Simulation summary

[r2SCAN+rVV10] HfZr5MnZn5 (Imm2) (remark: doubtful: it includes the strain energy of another functional's geometry): energy of mixing from Zr6MnZn5 and Hf6MnZn5 in the Immm structure = -1.748 meV/atom